Calculated properties

DFT-r2SCAN run on trigonal HfMoSi2C4 (P3m1), biaxial ε∥ = -2%, (0001) plane finished: elastic strain energy = 13.13 meV per atom, half-trace of the in-plane stress tensor (compression negative) = -8.636 GPa
rev-vdW-DF2 run on triclinic VS2IBr (P-1) finished: cell volume per atom = 24.9 Å³/atom